Relaxed structures from a DFT study of interstitial O near the interface of SiO2 on Si(111)

They can include metastable forms and reference structures, such as a clean host or a free molecule. Learned potentials proposed many of the starting structures, and made any amorphous part.

A periodic cell (H6O86Si182, charge -2), relaxed in r2SCAN:
274
Lattice="11.5491 0 0 0 13.3358 0 -0.2515 0.7446 30.4363" pbc="T T T"
Si 9.551 3.624 0.626
Si 7.599 0.189 0.652
Si 11.444 0.287 0.654
Si 1.961 3.458 0.735
Si 0.035 6.899 0.686
Si 3.751 6.933 0.665
Si 1.854 10.278 0.697
Si 5.601 10.34 0.663
Si 9.595 10.274 0.655
Si 3.778 0.393 0.764
Si 5.681 3.595 0.809
Si 7.628 6.852 0.825
Si 7.593 9.172 1.316
Si 7.644 2.451 1.406
Si 1.847 12.522 1.418
Si 11.474 2.498 1.45
Si 1.901 5.726 1.457
Si 5.657 5.823 1.54
Si 9.619 5.82 1.494
Si 3.754 9.145 1.486
Si 11.493 9.134 1.461
Si 5.662 12.52 1.509
Si 9.548 12.481 1.465
Si 3.823 2.5 1.745
Si 7.619 9.158 3.725
Si 7.642 2.463 3.792
Si 11.48 2.484 3.823
Si 1.876 5.774 3.826
Si 9.592 5.809 3.843
Si 3.775 9.144 3.836
Si 11.478 9.137 3.816
Si 1.848 12.493 3.798
Si 9.552 12.48 3.821
Si 5.683 5.821 3.879
Si 5.686 12.492 3.861
Si 3.794 2.482 4.035
Si 9.557 1.365 4.615
Si 7.639 4.697 4.588
Si 11.495 4.692 4.642
Si 1.849 8.014 4.596
Si 9.534 8.047 4.59
Si 5.714 8.056 4.61
Si 3.756 11.372 4.627
Si 7.622 11.358 4.595
Si 11.478 11.366 4.602
Si 1.83 1.353 4.664
Si 5.74 1.359 4.683
Si 3.78 4.718 4.713
Si 1.837 1.348 7.021
Si 5.728 1.354 7.025
Si 9.555 1.361 6.977
Si -0.058 4.698 6.991
Si 3.783 4.708 7.042
Si 7.64 4.703 6.953
Si 1.853 8.024 6.95
Si 5.715 8.048 6.969
Si 9.546 8.041 6.964
Si 3.769 11.366 6.992
Si 7.633 11.353 6.962
Si 11.474 11.362 6.966
Si 7.644 0.228 7.779
Si 11.457 0.234 7.795
Si 3.78 0.251 7.798
Si 1.851 3.58 7.792
Si 5.727 3.59 7.771
Si 9.554 3.59 7.753
Si 3.781 6.942 7.76
Si 7.626 6.925 7.768
Si 11.478 6.93 7.756
Si 1.838 10.239 7.761
Si 5.704 10.261 7.776
Si 9.553 10.255 7.78
Si 1.853 3.581 10.139
Si 5.737 3.588 10.117
Si 9.557 3.593 10.104
Si -0.057 6.931 10.119
Si 3.78 6.93 10.101
Si 7.627 6.928 10.136
Si 1.835 10.229 10.12
Si 5.708 10.254 10.139
Si 7.637 13.56 10.131
Si 3.782 0.25 10.166
Si 9.557 10.257 10.153
Si 11.452 13.566 10.155
Si 7.655 2.448 10.894
Si -0.089 2.467 10.899
Si 3.803 2.504 10.901
Si 1.87 5.809 10.906
Si 5.684 5.81 10.9
Si 9.568 5.824 10.889
Si 3.771 9.14 10.901
Si 7.634 9.151 10.947
Si 1.839 12.446 10.903
Si -0.086 9.132 10.972
Si 5.711 12.466 10.951
Si 9.529 12.466 10.994
Si 7.677 2.441 13.242
Si -0.085 2.467 13.244
Si 3.821 2.53 13.248
Si 9.585 5.824 13.235
Si 3.766 9.127 13.248
Si 1.831 12.428 13.25
Si 1.885 5.803 13.264
Si 5.67 5.803 13.252
Si 7.643 9.15 13.318
Si 5.711 12.462 13.319
Si -0.097 9.121 13.358
Si 9.504 12.48 13.377
Si 1.887 1.357 13.854
Si 7.637 4.694 13.874
Si 5.724 1.385 14.021
Si -0.043 4.692 14.011
Si 5.699 8.029 14.011
Si 3.766 11.333 14.043
Si 1.864 8.006 14.083
Si -0.117 11.365 14.115
Si 9.579 1.377 14.182
Si 3.773 4.721 14.196
Si 9.517 7.994 14.177
Si 7.59 11.338 14.237
Si 1.936 1.334 16.137
Si 7.657 4.647 16.159
Si -0.018 4.693 16.345
Si 5.71 8.008 16.343
Si 5.724 1.389 16.357
Si 1.848 7.98 16.439
Si 3.727 11.303 16.388
Si 11.38 11.372 16.481
Si 9.614 1.421 16.596
Si 3.781 4.725 16.649
Si 9.493 7.913 16.582
Si 7.543 11.317 16.671
Si 3.808 13.551 17.009
Si 1.82 3.454 17.14
Si 5.811 3.618 17.148
Si 1.75 10.219 17.112
Si 0.094 13.639 17.147
Si 9.564 3.745 17.187
Si 7.48 6.728 17.203
Si 7.608 13.64 17.216
Si -0.056 6.861 17.26
Si 5.539 10.133 17.332
Si 3.84 7.04 17.36
Si 9.499 10.149 17.353
H 3.782 13.571 18.486
O 9.483 4.37 18.648
O 0.666 0.492 18.687
O 1.563 3.028 18.715
O 6.195 3.802 18.736
O 7.004 6.365 18.747
O 1.644 10.185 18.733
O 7.359 0.534 18.823
O 5.173 9.853 18.937
O 4.105 7.444 18.96
O 9.583 9.974 18.995
Si 1.363 1.661 19.59
Si 0.309 6.638 19.601
Si 6.696 5.041 19.688
H 1.613 5.931 19.685
Si 4.476 8.729 19.923
O 7.907 11.666 20.038
O 2.82 1.225 20.167
O 0.589 8.184 20.169
Si 1.529 9.522 20.205
Si 8.073 13.28 20.15
O 10.689 5.754 20.26
O 9.604 13.675 20.254
O 9.899 2.731 20.393
Si 9.619 4.353 20.421
Si 8.88 10.422 20.395
O 7.977 4.704 20.557
O 5.385 5.304 20.649
O 3.08 9.188 20.608
O 0.52 1.859 20.908
O 7.969 9.232 21.009
O 0.972 10.7 21.145
Si 10.535 1.331 21.242
O 5.507 8.483 21.175
O 7.301 13.8 21.449
O 9.958 10.806 21.498
O 4.887 1.489 21.608
Si 3.279 1.548 21.68
O 11.276 13.089 21.876
Si 6.736 9.126 22.048
Si 11.351 11.515 21.96
O 9.848 4.516 22.128
O 2.804 3.026 22.168
Si 5.268 5.473 22.25
Si 6.124 0.881 22.423
O 1.437 6.522 22.49
H 0.567 6.127 22.614
O 6.71 6.076 22.646
O 6.335 10.587 22.624
O 4.014 6.412 22.736
O 10.149 1.886 22.773
O 2.723 13.817 22.785
Si 10.45 3.441 23.128
O 5.222 4.076 23.071
O 0.501 3.657 23.284
O 5.596 12.957 23.266
O 7.184 8.371 23.438
O 6.69 1.945 23.486
O 0.029 10.997 23.494
Si 2.05 3.433 23.553
Si 2.615 6.271 23.57
Si 6.057 11.556 23.873
Si 7.119 6.846 23.981
Si 6.071 3.256 24.16
O 2.627 4.788 24.197
Si 2.3 0.715 24.335
O 9.895 3.852 24.613
O 0.789 13.609 24.63
O 2.363 2.291 24.654
O 8.496 6.278 24.659
O 7.295 4.041 24.828
O 4.841 11.041 24.804
H 9.857 13.147 24.829
O 2.364 7.221 24.883
Si 0.702 10.656 24.891
O 2.302 10.892 24.931
O 7.342 11.764 24.859
O 5.868 6.591 25.018
Si 8.699 4.734 25.19
O 0.545 9.093 25.246
O 3.338 13.257 25.299
O 5.069 2.874 25.379
Si 3.552 11.676 25.546
Si 11.118 13.112 25.56
Si 1.464 7.995 25.978
O 0.007 11.602 26.017
Si 7.547 12.003 26.442
Si 5.76 6.298 26.602
O 8.93 4.722 26.803
O 7.525 13.572 26.842
O 10.961 0.699 26.884
Si 5.122 3.291 26.931
O 0.362 7.178 26.891
O 8.949 11.328 26.899
O 5.822 4.75 27.058
O 7.027 7.116 27.149
O 2.476 8.622 27.099
O 4.369 6.834 27.2
O 3.765 11.479 27.152
O 6.38 11.281 27.275
O 3.662 3.345 27.604
O 5.952 2.179 27.754
O 10.928 3.207 27.828
O 10.662 9.413 27.794
O 1.566 1.814 27.898
Si 3.748 8.108 27.949
Si 7.31 1.353 27.986
Si -0.037 1.7 27.999
O 8.529 2.383 27.955
Si 9.403 3.731 27.976
O 9.493 7.093 28.046
Si 10.939 7.817 28.02
O 4.88 9.254 28.018
Si 5.012 10.862 27.977
Si 9.339 10.309 28.083
Si 7.997 7.659 28.276
O 8.102 9.273 28.292
Si 2.698 2.651 28.678
O 9.243 4.461 29.417
O 11.101 1.09 29.451
O 0.031 7.607 29.492
O 3.354 7.691 29.461
O 9.507 11.153 29.453
O 5.05 11.38 29.504
O 7.263 14.016 29.459
O 3.509 1.578 29.604
O 1.997 3.823 29.58
H 1.614 10.983 29.641
O 7.328 7.208 29.664
H 5.272 4.337 29.764

A periodic cell (H6O86Si182, charge -1, net moment 1 μB), relaxed in r2SCAN:
274
Lattice="11.5491 0 0 0 13.3358 0 -0.2515 0.7446 30.4363" pbc="T T T"
Si 9.551 3.612 0.56
Si 7.633 0.162 0.687
Si 11.438 0.262 0.727
Si 1.944 3.418 0.744
Si 0.031 6.886 0.709
Si 3.745 6.924 0.722
Si 9.583 10.229 0.682
Si 1.849 10.264 0.728
Si 5.597 10.316 0.694
Si 3.777 0.359 0.813
Si 5.671 3.586 0.804
Si 7.623 6.843 0.833
Si 7.647 2.446 1.375
Si 7.582 9.152 1.354
Si 11.451 2.49 1.46
Si 1.893 5.697 1.466
Si 9.613 5.796 1.477
Si 3.746 9.137 1.527
Si 11.492 9.116 1.49
Si 9.555 12.438 1.512
Si 1.846 12.5 1.465
Si 5.676 12.502 1.519
Si 5.659 5.809 1.558
Si 3.822 2.487 1.748
Si 7.647 2.469 3.769
Si 11.471 2.49 3.829
Si 1.872 5.769 3.834
Si 9.589 5.802 3.831
Si 11.48 9.135 3.84
Si 7.614 9.155 3.754
Si 1.848 12.492 3.83
Si 5.685 5.821 3.893
Si 3.773 9.148 3.869
Si 5.693 12.493 3.867
Si 9.555 12.468 3.855
Si 3.794 2.487 4.037
Si 9.551 1.367 4.612
Si 7.641 4.696 4.586
Si 11.49 4.696 4.646
Si 1.851 8.008 4.611
Si 9.534 8.039 4.593
Si 5.711 8.055 4.631
Si 3.764 11.379 4.641
Si 7.62 11.358 4.611
Si 11.481 11.363 4.624
Si 1.828 1.363 4.663
Si 5.746 1.368 4.668
Si 3.779 4.721 4.718
Si 7.643 4.715 6.949
Si 1.838 1.37 7.016
Si 5.732 1.373 7.011
Si 9.553 1.379 6.971
Si 3.784 4.723 7.045
Si 11.489 4.711 6.992
Si 1.859 8.032 6.964
Si 9.548 8.048 6.965
Si 5.716 8.06 6.988
Si 3.775 11.386 6.996
Si 7.632 11.37 6.969
Si 11.478 11.377 6.975
Si 1.845 10.257 7.749
Si 3.784 0.276 7.786
Si 7.643 0.252 7.772
Si 11.458 0.257 7.785
Si 1.852 3.599 7.791
Si 5.728 3.607 7.761
Si 9.553 3.605 7.752
Si 7.629 6.933 7.769
Si 11.48 6.94 7.756
Si 3.786 6.951 7.78
Si 5.706 10.282 7.777
Si 9.555 10.269 7.765
Si 7.637 0.265 10.12
Si 11.456 0.268 10.141
Si 1.857 3.613 10.136
Si 5.737 3.616 10.105
Si 9.557 3.62 10.101
Si 7.632 6.948 10.136
Si -0.052 6.951 10.113
Si 3.791 6.951 10.125
Si 1.842 10.264 10.098
Si 5.713 10.294 10.132
Si 9.561 10.287 10.126
Si 3.786 0.288 10.15
Si -0.086 2.504 10.892
Si 3.807 2.537 10.893
Si 7.65 2.487 10.891
Si 1.87 5.836 10.918
Si 5.7 5.824 10.918
Si 9.574 5.846 10.887
Si -0.078 9.163 10.926
Si 3.775 9.18 10.876
Si 7.641 9.182 10.91
Si 1.844 12.483 10.877
Si 5.714 12.512 10.94
Si 9.531 12.5 10.957
Si -0.08 2.514 13.236
Si 7.665 2.497 13.239
Si 3.823 2.576 13.24
Si 9.598 5.86 13.233
Si 3.773 9.19 13.21
Si 1.836 12.478 13.22
Si 1.888 5.844 13.28
Si 5.698 5.821 13.278
Si -0.085 9.166 13.292
Si 7.649 9.195 13.267
Si 5.714 12.532 13.307
Si 9.506 12.521 13.328
Si 1.892 1.404 13.841
Si 7.68 4.729 13.944
Si 5.702 8.076 13.934
Si -0.043 4.73 14.038
Si 1.873 8.073 14.034
Si 3.773 11.398 14.014
Si 11.431 11.4 14.044
Si 9.568 1.42 14.125
Si 5.719 1.452 14.05
Si 9.534 8.053 14.107
Si 3.775 4.757 14.202
Si 7.595 11.382 14.175
Si 1.926 1.382 16.123
Si 5.71 8.081 16.243
Si 7.723 4.72 16.256
Si 5.714 1.506 16.403
Si -0.004 4.745 16.389
Si 1.89 8.092 16.38
Si 3.747 11.404 16.355
Si 11.37 11.4 16.394
Si 9.589 1.452 16.521
Si 9.525 8.008 16.49
Si 7.55 11.366 16.588
Si 3.771 4.774 16.655
Si 3.802 13.641 17.038
Si 0.049 13.651 17.029
Si 7.515 6.881 17.111
Si 1.77 10.336 17.068
Si 1.819 3.47 17.182
Si 5.829 3.76 17.213
Si -0.012 6.97 17.163
Si 5.553 10.198 17.247
Si 7.586 13.674 17.16
Si 9.63 3.724 17.27
Si 3.851 7.105 17.277
Si 9.496 10.212 17.303
H 3.726 13.663 18.517
O 0.505 13.775 18.61
O 1.521 2.965 18.742
O 7.079 6.658 18.684
O 1.642 10.405 18.694
O 7.352 0.49 18.782
O 6.208 4.11 18.773
O 9.777 3.942 18.904
O 4.087 7.538 18.861
O 5.228 9.912 18.851
O 9.547 9.999 18.948
Si 1.133 1.605 19.548
Si 0.237 6.891 19.495
Si 6.636 5.416 19.681
H 1.338 5.965 19.848
Si 4.513 8.795 19.829
O 10.362 6.304 20.057
O 0.591 8.386 20.061
Si 1.602 9.66 20.122
O 7.867 11.619 20.097
Si 7.96 13.229 20.141
Si 9.588 4.876 20.242
O 2.411 0.98 20.297
O 9.506 13.662 20.257
Si 8.868 10.375 20.374
O 8.012 5.052 20.461
O 3.124 9.292 20.492
O 5.458 5.908 20.635
O 0.001 1.904 20.651
O 8.011 9.183 21.035
O 5.495 8.601 21.098
O 4.869 3.883 21.227
O 1.077 10.749 21.18
Si 10.527 0.881 21.376
O 10.007 10.767 21.435
O 7.183 13.818 21.389
O 4.669 1.185 21.485
O 10.212 4.212 21.564
Si 3.093 1.369 21.704
Si 6.726 9.079 22.028
Si -0.158 11.338 22.018
O 11.326 12.953 21.989
O 2.612 2.86 22.111
Si 5.067 5.173 22.224
Si 5.972 0.849 22.358
O 9.773 1.775 22.498
O 1.446 7.118 22.553
O 3.887 6.281 22.688
O 6.436 10.523 22.711
O 6.571 5.629 22.777
Si 10.355 3.261 22.857
O 2.607 13.714 22.905
H 0.676 7.5 22.98
O 6.447 2.042 23.303
O 0.32 3.017 23.291
O 7.046 8.122 23.291
O 5.623 12.919 23.28
Si 1.882 3.31 23.487
Si 2.507 6.336 23.515
O 0.015 10.839 23.534
O 4.827 4.133 23.615
O 2.026 4.84 23.867
Si 6.924 6.645 23.94
Si 6.088 11.532 23.911
O 9.664 3.933 24.133
Si 5.89 3.172 24.304
Si 2.297 0.72 24.466
O 8.333 6.185 24.638
O 2.412 2.321 24.668
O 4.853 11.033 24.826
O 0.784 13.626 24.795
O 7.219 3.839 24.949
Si 0.742 10.56 24.938
O 2.316 10.894 24.927
O 7.36 11.765 24.902
H 9.888 13.068 24.87
O 2.402 7.054 24.999
Si 8.595 4.641 25.088
O 5.738 6.581 25.068
O 0.635 8.987 25.242
O 3.348 13.247 25.396
O 5.152 2.49 25.585
Si 3.568 11.655 25.584
Si 11.115 13.025 25.663
Si 1.512 7.889 26.047
O 0.013 11.498 26.039
Si 7.537 12.005 26.489
O 9.116 4.596 26.63
Si 5.706 6.196 26.632
O 0.37 7.124 26.942
O 8.949 11.346 26.943
O 7.469 13.575 26.871
O 5.742 4.633 27.031
O 10.896 13.885 27.009
Si 5.11 3.141 27.05
O 2.506 8.571 27.14
O 7.035 6.919 27.176
O 3.759 11.405 27.18
O 4.37 6.747 27.332
O 6.375 11.262 27.304
O 3.619 3.241 27.643
O 10.955 3.103 27.825
O 10.636 9.365 27.765
O 1.548 1.675 27.936
O 8.513 2.378 27.902
Si 9.447 3.681 27.911
O 5.942 2.154 28.027
Si 10.922 7.778 28.042
Si 3.772 8.065 28.011
O 4.918 9.199 28.032
Si 5.018 10.81 28.006
Si 7.322 1.328 28.055
Si -0.054 1.595 28.065
O 9.488 7.032 28.063
Si 9.307 10.251 28.074
O 8.068 9.204 28.169
Si 7.979 7.589 28.253
Si 2.656 2.552 28.716
O 9.271 4.443 29.341
O 11.072 1.044 29.526
O 0.015 7.616 29.515
O 3.341 7.718 29.523
O 9.462 11.038 29.477
O 5.043 11.329 29.531
O 7.411 13.944 29.5
O 3.48 1.501 29.646
O 1.94 3.732 29.594
O 7.314 7.227 29.669
H 1.614 10.979 29.672
H 5.241 4.364 29.763

A periodic cell (H6O86Si182), relaxed in r2SCAN:
274
Lattice="11.5491 0 0 0 13.3358 0 -0.2515 0.7446 30.4363" pbc="T T T"
Si 7.58 0.179 0.666
Si 11.435 0.291 0.682
Si 1.943 3.459 0.749
Si 9.536 3.616 0.656
Si 0.019 6.899 0.732
Si 3.746 6.916 0.709
Si 1.841 10.275 0.7
Si 5.595 10.337 0.678
Si 9.585 10.271 0.653
Si 3.76 0.392 0.769
Si 5.669 3.594 0.815
Si 7.606 6.848 0.833
Si 7.585 9.169 1.317
Si 7.625 2.444 1.414
Si 1.836 12.517 1.425
Si 11.462 2.5 1.473
Si 1.886 5.722 1.483
Si 9.598 5.817 1.504
Si 3.742 9.143 1.486
Si 11.481 9.139 1.474
Si 5.642 12.518 1.518
Si 9.535 12.478 1.464
Si 5.65 5.813 1.569
Si 3.81 2.5 1.745
Si 7.609 9.161 3.725
Si 7.628 2.464 3.797
Si 11.468 2.489 3.839
Si 1.864 5.777 3.844
Si 3.764 9.148 3.836
Si 11.467 9.145 3.824
Si 1.837 12.497 3.801
Si 9.539 12.483 3.819
Si 5.676 5.821 3.9
Si 9.575 5.812 3.851
Si 5.671 12.496 3.865
Si 3.783 2.487 4.035
Si 9.544 1.367 4.612
Si 7.629 4.697 4.595
Si 11.48 4.698 4.647
Si 1.839 8.02 4.595
Si 5.704 8.062 4.607
Si 9.523 8.052 4.587
Si 3.744 11.375 4.624
Si 7.61 11.363 4.586
Si 11.466 11.374 4.598
Si 1.821 1.358 4.662
Si 5.726 1.363 4.68
Si 3.769 4.72 4.716
Si 1.844 8.035 6.948
Si 1.829 1.359 7.016
Si 5.717 1.363 7.019
Si 9.545 1.369 6.971
Si 3.773 4.717 7.041
Si 7.63 4.709 6.954
Si 11.479 4.706 6.992
Si 9.535 8.048 6.957
Si 5.706 8.06 6.963
Si 3.758 11.377 6.985
Si 7.622 11.363 6.95
Si 11.464 11.374 6.957
Si 9.544 3.596 7.746
Si 11.468 6.94 7.744
Si 1.826 10.252 7.745
Si 7.634 0.239 7.766
Si 11.449 0.246 7.782
Si 3.771 0.261 7.787
Si 1.842 3.59 7.783
Si 5.715 3.598 7.76
Si 7.615 6.933 7.756
Si 3.774 6.952 7.75
Si 5.694 10.275 7.759
Si 9.544 10.264 7.758
Si 1.849 3.597 10.127
Si 5.723 3.6 10.102
Si 9.548 3.603 10.093
Si -0.066 6.944 10.102
Si 3.775 6.947 10.091
Si 7.615 6.94 10.121
Si 1.824 10.25 10.099
Si 5.7 10.275 10.117
Si 9.55 10.268 10.123
Si 7.628 13.576 10.114
Si 11.448 13.581 10.139
Si 3.774 0.265 10.152
Si 3.794 2.516 10.889
Si 7.639 2.465 10.872
Si 11.457 2.483 10.876
Si 1.864 5.828 10.886
Si 5.676 5.818 10.886
Si 9.557 5.835 10.863
Si 11.456 9.147 10.94
Si 3.761 9.165 10.867
Si 7.625 9.169 10.91
Si 1.833 12.463 10.886
Si 5.704 12.485 10.932
Si 9.523 12.475 10.956
Si -0.081 2.488 13.216
Si 3.812 2.543 13.237
Si 7.655 2.463 13.216
Si 1.885 5.834 13.241
Si 5.662 5.812 13.239
Si 9.575 5.841 13.206
Si 3.758 9.166 13.206
Si 1.83 12.449 13.233
Si -0.103 9.14 13.318
Si 7.631 9.176 13.273
Si 5.706 12.488 13.298
Si 9.502 12.483 13.329
Si 1.881 1.375 13.852
Si 7.636 4.71 13.868
Si 5.684 8.054 13.94
Si 5.714 1.404 14.019
Si -0.045 4.719 13.968
Si 1.865 8.046 14.045
Si 3.767 11.363 14.027
Si 9.568 1.385 14.09
Si 9.503 8.017 14.116
Si 11.43 11.377 14.073
Si 3.756 4.734 14.174
Si 7.586 11.36 14.197
Si 1.925 1.349 16.139
Si 7.635 4.683 16.165
Si -0.007 4.735 16.301
Si 5.675 8.056 16.257
Si 5.715 1.409 16.363
Si 1.882 8.054 16.401
Si 3.745 11.348 16.376
Si 11.378 11.375 16.434
Si 9.599 1.411 16.474
Si 9.466 7.952 16.508
Si 3.747 4.738 16.628
Si 7.549 11.34 16.628
Si 9.585 3.715 17.047
Si 3.799 13.586 17.035
Si 5.778 3.642 17.129
Si 7.429 6.798 17.129
Si -0.043 6.942 17.138
Si 1.773 10.29 17.11
Si 0.058 13.637 17.078
Si 1.782 3.457 17.157
Si 7.614 13.657 17.186
Si 3.843 7.055 17.312
Si 5.557 10.157 17.295
Si 9.497 10.167 17.301
H 3.764 13.612 18.514
O 0.505 0.478 18.668
O 1.449 3.019 18.733
O 6.133 3.871 18.734
O 9.668 4.063 18.655
O 6.881 6.467 18.678
O 1.692 10.332 18.746
O 7.466 0.562 18.813
O 4.125 7.436 18.92
O 5.254 9.835 18.91
O 9.591 9.942 18.945
Si 0.133 6.879 19.472
Si 1.183 1.647 19.567
Si 6.538 5.17 19.623
H 1.107 5.849 19.897
Si 4.549 8.707 19.876
Si 9.478 4.927 19.998
O 10.166 6.404 19.964
O 0.609 8.319 20.104
O 8.059 11.703 20.07
O 2.572 1.142 20.226
Si 1.636 9.586 20.171
Si 8.059 13.311 20.183
O 9.532 0.565 20.433
O 7.927 4.921 20.414
Si 8.936 10.378 20.358
O 3.158 9.189 20.554
O 5.304 5.35 20.666
O 0.201 1.875 20.816
O 7.995 9.234 20.993
O 10.316 4.01 21.068
O 5.559 8.434 21.14
O 1.134 10.676 21.247
O 10.074 10.685 21.44
O 7.174 13.751 21.424
Si 10.652 0.94 21.528
O 4.762 1.386 21.553
Si 3.163 1.474 21.685
Si 6.767 9.088 22.037
Si -0.119 11.29 22.047
O 11.351 12.9 22.004
O 2.718 2.966 22.155
Si 5.222 5.459 22.282
Si 5.993 0.809 22.407
O 9.841 4.509 22.375
O 1.441 6.696 22.559
O 6.356 10.532 22.637
O 6.693 5.998 22.656
O 10.055 1.804 22.777
O 3.991 6.407 22.784
O 2.625 13.764 22.813
H 0.562 6.886 22.895
O 5.148 4.037 23.056
O 5.507 12.871 23.242
Si 10.452 3.288 23.302
O 0.478 3.406 23.395
O 7.237 8.296 23.396
O 6.554 1.887 23.454
Si 2.06 3.366 23.587
Si 2.597 6.299 23.626
O -0.006 10.83 23.577
Si 6.037 11.502 23.883
Si 7.123 6.788 23.98
O 2.537 4.778 24.149
Si 5.993 3.211 24.157
Si 2.305 0.667 24.393
O 8.497 6.185 24.642
O 2.451 2.246 24.68
O 9.834 3.727 24.719
O 0.777 13.606 24.686
O 7.263 3.965 24.776
O 4.835 10.957 24.809
O 2.3 10.83 24.939
O 7.32 11.771 24.852
H 9.885 13.075 24.875
O 5.875 6.564 25.018
O 2.368 7.154 24.994
Si 0.712 10.569 24.985
Si 8.629 4.662 25.244
O 0.553 9.013 25.328
O 3.348 13.182 25.31
O 5.02 2.87 25.396
Si 3.559 11.598 25.569
Si 11.129 13.069 25.64
Si 1.471 7.929 26.092
O 0.039 11.562 26.073
Si 7.536 11.979 26.448
Si 5.766 6.285 26.614
O 8.845 4.683 26.842
O 10.948 0.67 26.933
O 8.941 11.292 26.883
O 7.514 13.544 26.853
Si 5.108 3.282 26.954
O 5.835 4.731 27.043
O 0.357 7.114 26.97
O 7.039 7.104 27.136
O 4.376 6.819 27.205
O 2.479 8.592 27.179
O 3.759 11.409 27.167
O 6.367 11.242 27.256
O 3.654 3.363 27.628
O 5.941 2.155 27.744
O 10.894 3.201 27.805
O 10.643 9.377 27.794
O 1.553 1.838 27.876
Si 7.289 1.32 28.006
Si -0.045 1.71 28.024
O 8.515 2.343 27.984
Si 9.369 3.701 28.015
Si 3.769 8.071 28.008
Si 5.02 10.825 28.005
O 9.473 7.06 28.087
Si 10.916 7.786 28.074
O 4.898 9.218 28.069
Si 9.328 10.286 28.089
Si 7.979 7.642 28.297
O 8.088 9.255 28.299
Si 2.677 2.66 28.692
O 9.228 4.439 29.442
O 9.5 11.144 29.445
O 11.107 1.12 29.476
O 0.015 7.61 29.537
O 3.38 7.624 29.501
O 5.066 11.381 29.511
O 7.224 13.985 29.472
O 3.48 1.574 29.604
O 1.963 3.824 29.588
H 1.596 10.982 29.643
O 7.28 7.197 29.668
H 5.263 4.35 29.769
